First-principles data

formula & symmetry & case & theory & CBM depth below vacuum [eV] \\
\hline
AlScN$_{2}$(11$\bar{2}$0) slab & P3m1, trigonal & 10.0 Å film & HSE06 & 1.8 \\